Within r2SCAN, a neutral Ga interstitial in La2Cu4Zn3Ga (space group P-4m2) (30-atom cell, from the pure elements) is found to have a formation energy of 0.40 eV. Within r2SCAN+D3(BJ)+SOC, the point defect Mg_Zr× (next to 4 Hf and 8 Zr) in tetragonal Zr₆HfMg (space group P4/mmm, no. 123) (32-atom simulation cell, with respect to the elemental phases) is found to have a formation energy of 0.24 eV. Within HSE06, the point defect Va_Fe× in tetragonal FeNb₂B₂ (space group P4/mbm, no. 127) (30-atom simulation cell, with respect to the elemental phases) (remark: doubtful: it includes the strain energy of another functional's geometry) is found to have a formation energy of 2.23 eV. Within r2SCAN, the point defect Va_Al× in cubic Al₂CuIr (space group Fm3̄m, no. 225) (32-atom simulation cell, with respect to the elemental phases) (remark: doubtful) is found to have a formation energy of 1.78 eV. Within r2SCAN, a neutral Sc vacancy in YSc4 (space group C2/m) (30-atom cell, Y-rich) is found to have a formation energy of 1.70 eV. Within BEEF-vdW, the point defect Va_Ti× in monoclinic NiTiSi₄ (space group C2/m, no. 12) (36-atom simulation cell, with respect to the elemental phases) (remark: doubtful: it includes the strain energy of another functional's geometry) is found to have a formation energy of 2.68 eV. The point defect Va_C× (site 1 of 3) in rhombohedral Ti₃Nb₂C₅ (space group R3̄m, no. 166) (40-atom simulation cell, with respect to the elemental phases) was studied in MACE-MPA-0 (machine-learned potential), where its formation energy equals 0.56 eV. The point defect Va_Ta× (next to 4 Ta and 12 V) in trigonal AuV₈Ta₃ (space group P3m1, no. 156) (36-atom simulation cell, with respect to the elemental phases) was studied in PET-OMAD-S (machine-learned potential), where its formation energy equals 4.90 eV.